Computed values

We ran rev-vdW-DF2 on the band of the antisymmetric Ga-O stretch of OH bonded to two Ga (mixed with the Ga-O stretch of OH bonded to Ga; 8 modes per cell) on Ga2O3(010) (β phase, hydroxylated, terminal OH 5.8/nm², bridging OH 5.8/nm²) (1.4 nm² per periodic cell) and found that its mean internuclear distance r of the bonds taking part in the stretch is 1.901 Å.
When AlH(dmap) adsorbed on Al-terminated Ni2Al3(10-11) (dmap: 1-dimethylamino-2-propoxide) is calculated with rev-vdW-DF2, the shortest bond from adsorbate Al to surface Al is 2.48 Å, the nearest surface Ni distance from adsorbate Al is 2.98 Å, the nearest surface Al distance from adsorbate O is 1.90 Å, the nearest surface Al distance from adsorbate H is 1.78 Å, the largest C-C bond length inside the adsorbate is 1.53 Å and the aluminum–oxygen bond length in the adsorbate is 1.88 Å.
We ran PBEsol on the [1-12] step on the (110) surface of Ir (Fm-3m) (mean for Ir atoms coordinated by 7 atoms within 3.25 Å, non-reconstructed (11 9 -1) vicinal with single-height steps separating terraces of width 11.1 Å) and found that its displacement Δz from the ideal bulk site along the outward normal of the vicinal surface is -0.15 Å, its mean bond-length relaxation (d − d_bulk)/d_bulk is -2.6 % and its occupied d-band center relative to the Fermi level is -2.98 eV.
We ran LC-ωPBE-D3(BJ)/SMD//B3LYP-D4 on Ti–O bond cleavage in Ti(OH)3-OTi(OH)3 (a cluster model of TiO2) by HF together with H3O⁺ in aqueous solution (3 additional explicit water molecules, 1 M preassociated etchant, incoming ligand binds to the metal first) (remark: this method missed its lab check; rough, as its top isn't a saddle; the metal has fewer neighbors than in many solids, so may react far more easily than its film; the metal may hold too few waters; ωB97M-V's barriers on metals are below measured ones; forms with a further bridge, which can be much lower, were left out) and found that its activation free energy at 25 °C (largest rise from the reactants or any earlier minimum) is 42.1 kJ/mol and its log10 k (Eyring, per bond, k in s⁻¹, 25 °C, 1 M preassociated etchant) is 5.4.
When interstitial B in C (Fd-3m) (net spin 0 μB at charge -1 and 1 μB at charge -2, in a metastable form at charge -1) is calculated with HSE06 (remark: the same atoms are lower as another defect), the (−/2−) double acceptor level above the valence band is 4.94 eV and the (−/2−) double acceptor level below the conduction band is 0.36 eV.
We ran r2SCAN on In migration by the vacancy mechanism in Hf (P63/mmc) (on Hf's site, paired with a vacancy of Hf) and found that its magnetic moment of In at the transition state is 0 Bohr magnetons, its transition-state relaxation volume is -6.4 Å³ and its minimum In-Hf distance at the transition state is 2.91 Å.
When an O vacancy whose neighbors include 2 N in place of 2 O, near the interface of a-Al2O3 on a-InGaZnO4 (a-Al2O3 side of interface 1, d = 5.1 Å) is calculated with TASK (remark: one site in one model; a metastable level in HSE06; the defect moves or rebonds away from this site; includes a wider rearrangement of the stack; an unsure charge correction; the same calculation in HSE06 missed its lab check), the thermodynamic transition level ε(+5/+4) relative to the valence band maximum of amorphous InGaZnO4 is 1.04 eV.
We ran PBEsol ΔSCF on r2SCAN geometries on an O atom (bonded to 3 Al at 1.76 to 1.83 Å; 2.5 Å from the defect's centre; 3.3 Å into the amorphous Al2O3 from the electrode's outer plane) at an O vacancy (3.7 Å into the amorphous Al2O3 from the electrode's outer plane) in a stack of a-Al2O3 between two Mo(110) contacts (6.2 extra O/nm²) (remark: atoms' shifts narrowly missed their lab check; one small model of the interface; the stack has a lower, rebuilt form; the oxide's binding energies are probably too high) and found that its O 1s BE (vs. E_F, calibrated to one measured line) is 532.11 eV.
We ran r2SCAN on an O atom (bonded to 1 In and 2 Ga; 2.78 Å from the defect) at an O vacancy (charge +2; the missing O was bonded to 1 In and 2 Ga; nearest metals Ga at 2.1 Å, In at 2.1 Å, Ga at 2.6 Å, Ga at 3.0 Å and In at 3.5 Å) in amorphous 1:4:1 indium-gallium-zinc oxide (remark: not checked against measurements; a learned potential made the glass; without the cell's charged background, about 0.2 eV higher per unit of positive charge; with the core hole its sign may differ) and found that its initial-state O 1s core-level binding energy shift relative to the O average in the defect-free film is 0.13 eV and its initial-state chemical shift of the O 1s XPS binding energy from the same atom's defect-free value is 0.31 eV.
We ran rev-vdW-DF2 on the band of the O-H stretch of OH bonded to Mo (one mode per cell) at the reacting site after the step O-MoCl4* + H2O → O-MoCl3(OH)* + HCl (earlier: MoCl5 binds at O-H and loses Cl as HCl) on hydroxylated α-Al2O3(0001) slab bearing 15.3 bridging OH per square nanometer of surface (1.4 nm² per periodic cell) (remark: not checked against measurements; the product may have lower forms) and found that its infrared intensity per cell for polarization perpendicular to the surface is 0.2 km/mol.
When a C atom (in C2H5; bonded to 2 H and C, and to 3 Ta of the surface) of reacted EtSH (split into C2H5 (on Ta), S (on Ta) and H (on Ta)) on bare θ-TaN(0001), ending in Ta (surface coverage 1.12 nm⁻²) is calculated with r2SCAN ΔSCF on r2SCAN+rVV10 geometries (remark: its lab check passed, but had no case like this; the surface is metastable, as it has a lower form; other products may be lower), the C 1s binding energy (referenced to the Fermi level, calibrated to one measured line) is 284.69 eV.
We ran optB88-vdW//rev-vdW-DF2 on CH3C(CH3)NCCH2 adsorbed on the (010) surface of NiSi with mixed Ni/Si termination (lattice parameters b < a < c) (remark: the same calculation in rev-vdW-DF2 missed its lab check) and found that its formation energy relative to CH4(g), NH3(g) and H2(g) is 3.78 eV.
When SiH3SiHSiH3 on the Ni-terminated (100) surface of δ-Ni2Si (axes b < a < c) bearing 2.9 PF3 species per nm² (slab cell with a surface area of 1.05 nm²) is calculated with r2SCAN+rVV10//rev-vdW-DF2 (remark: the same calculation in rev-vdW-DF2 missed its lab check on clean surfaces; the layer rearranges into a higher form than its reference, and a lower one may exist; an adsorbate has partly split; a bond is so stretched that an adsorbate may be little more than its pieces; an adsorbed state may be short-lived), the change in adsorbate binding energy from the clean surface (positive = weakened, negative = strengthened) is 1.02 eV.
We ran HSE06-D3(BJ) on r2SCAN+rVV10 geometries on one C atom on a free-standing trigonal-prismatic (1H) MoS2 monolayer with one missing S in each face at the closest possible spacing (remark: barely checked against measurements) and found that its energy released on binding the free atom at its most stable site is 8.38 eV.
When the reaction O-Zr(C5H5)(NMe2)2* + H2O → O-Zr(C5H5)(NMe2)(OH)* + HNMe2 (co-reactant's ligand exchange; following O-H* + ZrCp(NMe2)3 → O-Zr(C5H5)(NMe2)2* + HNMe2; the grafted Zr is bonded to one O and one OH of the surface) on hydroxyl-terminated hexagonal La2O3(0001) with a surface OH density of 10.0 nm⁻² (in-plane supercell area 1.20 nm²) is calculated with RPBE//r2SCAN+rVV10 (remark: not checked against measurements), the adsorption energy before reaction, E(adsorbed) − E(separated) is -0.25 eV, the overall reaction energy, from separated reactants to separated products is -1.18 eV, the product-complex energy relative to the separated reactants (products adsorbed, not yet desorbed) is -0.47 eV and the desorption energy of the gas-phase product is -0.71 eV.
We ran ωB97M-V//ωB97X-D3(BJ) on the vapor-phase ligand metathesis of Ni(C2H5)Cl with Zn(C2H5)2 giving Ni(C2H5)2 and Zn(C2H5)Cl (remark: not checked against measurements) and found that its Δ_rH(298 K) is -37.2 kJ/mol, its Gibbs free energy of reaction at 100 °C and 1 bar is -26.6 kJ/mol, its Gibbs free energy of reaction at 200 °C and 1 bar is -24.3 kJ/mol, its Gibbs free energy of reaction at 300 °C and 1 bar is -22.1 kJ/mol and its Gibbs free energy of reaction at 400 °C and 1 bar is -20.0 kJ/mol.